Calculated properties

We ran r2SCAN+rVV10 on monoclinic PdGeO₄ (C2/m, No. 12) (T/K = 300) and found that its κ_L along a is 6.9 W/m-K, its phonon thermal conductivity along b is 89 W/m-K and its lattice part of the thermal conductivity along c is 92 W/m-K.
When orthorhombic Sr₂Bi₂O₇ (Imma, No. 74) (T/K = 300) is calculated with r²SCAN, the phononic part of the thermal conductivity is 2.0 W/m-K, the lattice thermal conductivity without isotope scattering is 2.0 W/m-K, the lattice thermal conductivity of a polycrystal with 100 nm grains is 1.5 W/m-K, the lattice heat diffusivity is 0.90 mm²/s, the isochoric volumetric heat capacity is 2.25 MJ/(m³ K) and the C_v-weighted anharmonic phonon linewidth as % of frequency is 5.8.
When orthorhombic YbAl₂S₄ (ytterbium thioaluminate) (Cccm, No. 66) (T/K = 300) is calculated with r²SCAN, the phononic part of the thermal conductivity is 2.9 W/m-K, the lattice thermal conductivity without isotope scattering is 2.9 W/m-K, the lattice thermal conductivity of a polycrystal with 100 nm grains is 2.3 W/m-K, the lattice heat diffusivity is 1.8 mm²/s, the isochoric volumetric heat capacity is 1.66 MJ/(m³ K) and the C_v-weighted anharmonic phonon linewidth as % of frequency is 2.3.
When monoclinic Cu₂HgSiSe₂S₂ (C2, No. 5) (T/K = 300) is calculated with r²SCAN, the phononic part of the thermal conductivity is 1.3 W/m-K, the lattice thermal conductivity without isotope scattering is 1.4 W/m-K, the lattice thermal conductivity of a polycrystal with 100 nm grains is 0.84 W/m-K, the lattice heat diffusivity is 0.74 mm²/s, the isochoric volumetric heat capacity is 1.82 MJ/(m³ K) and the C_v-weighted anharmonic phonon linewidth as % of frequency is 4.2.
When AsI3 (R-3) (at 300 K) is calculated with r2SCAN+rVV10, the phononic part of the thermal conductivity is 0.59 W/m-K, the lattice thermal conductivity without isotope scattering is 0.59 W/m-K, the lattice thermal conductivity of a polycrystal with 100 nm grains is 0.52 W/m-K, the lattice heat diffusivity is 0.55 mm²/s, the isochoric volumetric heat capacity is 1.08 MJ/(m³ K) and the C_v-weighted anharmonic phonon linewidth as % of frequency is 3.6.
We ran r2SCAN+U on monoclinic BaCaFeF₇ (P2/c, No. 13) (T/K = 300) and found that its κ_L along a is 1.1 W/m-K, its phonon thermal conductivity along b is 0.95 W/m-K and its lattice part of the thermal conductivity along c is 0.85 W/m-K.
When defect chalcopyrite mercury thiogallate (I-4, No. 82) (T/K = 600) is calculated with r²SCAN, the phononic part of the thermal conductivity is 1.1 W/m-K, the lattice thermal conductivity without isotope scattering is 1.1 W/m-K, the lattice thermal conductivity of a polycrystal with 100 nm grains is 0.76 W/m-K, the lattice heat diffusivity is 0.63 mm²/s, the isochoric volumetric heat capacity is 1.76 MJ/(m³ K) and the C_v-weighted anharmonic phonon linewidth as % of frequency is 4.6.
When Sr2MnN3 (P-1) (at 600 K) is calculated with r²SCAN, the phononic part of the thermal conductivity is 1.9 W/m-K, the lattice thermal conductivity without isotope scattering is 1.9 W/m-K, the lattice thermal conductivity of a polycrystal with 100 nm grains is 1.6 W/m-K, the lattice heat diffusivity is 0.77 mm²/s, the isochoric volumetric heat capacity is 2.50 MJ/(m³ K) and the C_v-weighted anharmonic phonon linewidth as % of frequency is 4.6.
When YZnAsO (R-3m) (at 300 K) is calculated with r²SCAN, the phononic part of the thermal conductivity is 5.4 W/m-K, the lattice thermal conductivity without isotope scattering is 5.4 W/m-K, the lattice thermal conductivity of a polycrystal with 100 nm grains is 3.4 W/m-K, the lattice heat diffusivity is 2.5 mm²/s, the isochoric volumetric heat capacity is 2.15 MJ/(m³ K) and the C_v-weighted anharmonic phonon linewidth as % of frequency is 2.7.
When half-Heusler TaFeSb (F-43m) (at 600 K) is calculated with r²SCAN, the phononic part of the thermal conductivity is 15 W/m-K, the lattice thermal conductivity without isotope scattering is 15 W/m-K, the lattice thermal conductivity of a polycrystal with 100 nm grains is 9.9 W/m-K, the lattice heat diffusivity is 6.3 mm²/s, the isochoric volumetric heat capacity is 2.35 MJ/(m³ K) and the C_v-weighted anharmonic phonon linewidth as % of frequency is 0.88.
We ran r2SCAN+rVV10 on monoclinic CrTeS₄ (P2/m, No. 10) (T/K = 300) and found that its κ_L along a is 15 W/m-K, its phonon thermal conductivity along b is 20 W/m-K and its lattice part of the thermal conductivity along c is 2.2 W/m-K.
We ran r2SCAN+U on Ni-diopside (CaNiSi₂O₆) (T/K = 600) and found that its κ_L along a is 3.6 W/m-K, its phonon thermal conductivity along b is 3.2 W/m-K and its lattice part of the thermal conductivity along c is 5.7 W/m-K.
We ran r2SCAN+rVV10 on orthorhombic BaTb₂S₄ (Pnma, No. 62) (T/K = 300) and found that its phononic part of the thermal conductivity is 3.5 W/m-K, its lattice thermal conductivity without isotope scattering is 3.5 W/m-K, its lattice thermal conductivity of a polycrystal with 100 nm grains is 2.2 W/m-K, its lattice heat diffusivity is 2.3 mm²/s, its isochoric volumetric heat capacity is 1.51 MJ/(m³ K) and its C_v-weighted anharmonic phonon linewidth as % of frequency is 1.7.
We ran r²SCAN on monoclinic NaSr₂IO₆ (P2₁/c, No. 14) (T/K = 600) and found that its phononic part of the thermal conductivity is 1.1 W/m-K, its lattice thermal conductivity without isotope scattering is 1.1 W/m-K, its lattice thermal conductivity of a polycrystal with 100 nm grains is 1.0 W/m-K, its lattice heat diffusivity is 0.40 mm²/s, its isochoric volumetric heat capacity is 2.84 MJ/(m³ K) and its C_v-weighted anharmonic phonon linewidth as % of frequency is 6.7.
When orthorhombic Ba₃SnO (Imma, No. 74) (T/K = 300) is calculated with r2SCAN+rVV10, the κ_L along a is 0.97 W/m-K, the phonon thermal conductivity along b is 0.99 W/m-K and the lattice part of the thermal conductivity along c is 1.0 W/m-K.
When NaSr3Gd(PO4)3F (P-3) (at 600 K) is calculated with r²SCAN, the phononic part of the thermal conductivity is 0.98 W/m-K, the lattice thermal conductivity without isotope scattering is 0.98 W/m-K, the lattice thermal conductivity of a polycrystal with 100 nm grains is 0.94 W/m-K, the lattice heat diffusivity is 0.36 mm²/s, the isochoric volumetric heat capacity is 2.74 MJ/(m³ K) and the C_v-weighted anharmonic phonon linewidth as % of frequency is 7.6.